| compound | system | method | remark | energy relative to the polar Pca21 film [meV per formula unit] |
|---|---|---|---|---|
| monoclinic HfO2, space group P21/c | pinned to the (001) surface mesh of the polar phase at -2% biaxial strain, own lowest-energy film orientation | GGA-PBEsol | not checked against measurements | -51.6 |
| antipolar Pbca-ZrO2 with 6.25% of the host cations replaced by scandium and 1.56% of the oxygen sites left vacant to compensate | Zr30Sc2O63 SQS supercell, one configuration, matched to the polar phase's (111) plane at -2% biaxial strain, own lowest-energy orientation | GGA-PBEsol | not checked against measurements | -12.3 |
| vacancy-compensated La-doped Hf0.5Zr0.5O2 (monoclinic, P21/c) with 6.25% La on cation sites and 1.56% vacancies on O sites | Hf15Zr15La2O63 SQS supercell, one configuration, matched to the polar phase's (111) plane at +3% biaxial strain, own lowest-energy orientation | HSE06 on r2SCAN+rVV10 geometries | not checked against measurements | -32.5 |
| polar orthorhombic Hf0.5Zr0.5O2 (space group 29) with a cation-site Ge fraction of 6.25% | Hf15Zr15Ge2O64 SQS supercell, one configuration, matched to the polar phase's (001) plane at -2% biaxial strain, own lowest-energy orientation | LDA | not checked against measurements | -14.3 |